DFT results

With r²SCAN, we obtain for Fe10 Sc1 Zr1 in Pmmm a volume of 13.9 Å³ per atom.
Calculations on Al1 Ta1 Zr1 in Imma with r²SCAN yield a permittivity at 633 nm (ε1) of -0.79 and a permittivity at 633 nm (ε2) of 21.
With HSE, we obtain for Ba1 Sr2 Te3 in P-3m1 a computed least direct gap of 3.01 eV, a computed band gap with spin-orbit coupling of 2.04 eV and a computed least direct gap with spin-orbit coupling of 2.74 eV.
Calculations on As2 Ca1 Co1 Ru1 in I-4m2 with r²SCAN yield a nearest neighbours (Co–As) of 2.36 Å, a nearest neighbours (Ru–As) of 2.36 Å and a nearest neighbours (Ca–As) of 3.19 Å.
With r²SCAN, we obtain for Ta3Rh5 in Cmmm an interband ε2 (0.5 eV) of 54, an interband ε2 (0.75 eV) of 44, an interband ε2 (1 eV) of 41, an interband ε2 (1.25 eV) of 36, an interband ε2 (1.5 eV) of 29 and an interband ε2 (2 eV) of 28.
With r2SCAN+rVV10 shifted to the HSE06 gap, we obtain for Er2 Sc1 Te6 Tl3 in C2/m a refractive index at long wavelengths of 3.05, an electronic permittivity of 9.33, a refractive index at 589 nm of 3.60, a birefringence at long wavelengths of 0.099, a birefringence at 589 nm of 0.054 and an onset of direct absorption at 1 per μm of 2.01 eV.
Calculations on As1 S1 in Pbcn with r2SCAN+rVV10 yield an energy of formation of -0.14 eV per atom. Experimentally, As1 S1 (α, realgar, P21/c) has a formation enthalpy of -31.8 kJ/mol (298.15 K).
With HSE, we obtain for C12H20N2O2 in C2/c a sizes of the largest moments within atomic spheres (O) of 0.28 μB and a sizes of the largest moments within atomic spheres (N) of 0.23 μB.
With r2SCAN+U, we obtain for Ba1 Cu2 Ge2 O7 in Pnma an electrons per atom (filled shells, Ba 5p) of 5.9, a band centre from the valence band top (filled shells, Ba 5p) of -10.73 eV, an electrons per atom (filled shells, Cu 3d) of 9.2, a band centre from the valence band top (filled shells, Cu 3d) of -3.27 eV, an electrons per atom (filled shells, Ge 4s) of 0.5 and a band centre from the valence band top (filled shells, Ge 4s) of -7.30 eV.
With r²SCAN, we obtain for O2 Sc2 Se1 in Fddd a mean Bader charge (Sc) of 2.02 e, a mean Bader charge (O) of -1.38 e and a mean Bader charge (Se) of -1.28 e.
With r2SCAN+U, we obtain for Na5Ce2F12 in C2/m a volume of 13.7 Å³ per atom.
With r²SCAN, we obtain for Cu1 Mo1 Pt6 in P4/mmm a resistivity times mean free path along worst axis of 16.1 ×10⁻¹⁶ Ω m².